Task: estimate the DFT (r2SCAN) result for an Ag-for-Au substitution in AuAl in #62 (6.25% Ag substitution) (remark: doubtful: the cells may differ in a second way, such as a distortion that only some of them made, so their differences needn't come from the stated change).
Answer: cell parameter a 6.356 angstrom, lattice parameter b 3.416 angstrom, unit cell dimension c 6.331 angstrom, avg. dopant–NN distance (10 neighbors) 2.841 angstrom and ΔV_atom/V_atom -0.434 %

Task: estimate the GAM result for an As-for-Sn substitution in LaScNi₂Sn₂ in #164 (25% As substitution).
Answer: DOS within ~0.4 eV of E_F 0.751 states/eV per atom

Task: estimate the hybrid DFT (HSE06) result for BaLaNO in #26.
Answer: ΔE_f -1.90 eV/atom

Q: What does DFT (PBEsol) give for a Pt-for-Ni substitution in Pd₃Ni in #139 (site fraction 1/8)?
A: The DOS within ~0.4 eV of E_F is 1.529 states/eV per atom, the spin polarisation of the electronic states near the Fermi level is -37.97 % and the maximum local spin moment is 0.907 μ_B.

Task: estimate the PET-MAD-S 1.6 (machine-learned potential) result for Sb substituting for Sn in Ca3ZnAl3Sn2 in P31m (1 in 12).
Answer: substitution energy E_sub -0.56 eV

Task: estimate the r2SCAN+D3(BJ) result for ZrSn₄S₁₀ in #12.
Answer: avg. interlayer spacing 5.942 angstrom

Task: estimate the PET-OMAD-S+D3(BJ) (machine-learned potential) result for Sb₄Te₄Se₃S in #1.
Answer: bulk elastic modulus 43 GPa

Q: What does DFT (PBEsol) give for the (010) surface of Bi2InS4Cl in C2/m (7.8 Å film)?
A: The surface energy is 0.39 J/m2.

Q: What does evGW0@r2SCAN give for a neutral S vacancy in AgAuS in P21/m (36-atom cell)?
A: The theoretical largest eigenvalue gap in the neighborhood of the Fermi level is 1.013 eV and the theoretical energy of the lowest unoccupied state relative to the highest occupied state is 1.013 eV.

Q: What does DFT (r2SCAN) give for ZrTiNbN₃ in #15?
A: The DOS within ~0.4 eV of E_F is 0.402 states/eV per atom.

Task: estimate the DFT (r2SCAN) result for Pt substituting for Ni in NiP2 in Pnnm (1 in 8).
Answer: DOS within ~0.4 eV of E_F 0.194 states/eV per atom

Task: estimate the DFT (PBEsol) result for the (001) surface of silver metaborate in #15 (5.7 Å thick layer).
Answer: E_vac − E_VBM 6.39 eV